DFT results

formula & symmetry & case & theory & remark & result \\
\hline
BiTi8O7 & Cmmm & dilute Sn impurity & r2SCAN & it replaces Bi & enthalpy of dissolution per solute atom at saturation -0.52 eV; volume change of the host lattice -3.4 Å³ per solute atom \\
Chevrel-phase Mo3Te4 & - & V_Te (q = 0), site 6c at 0 0 0.21, Te-rich & r2SCAN & - & formation energy before relaxation 2.43 eV; variation of the total magnetic moment 0.0 μB \\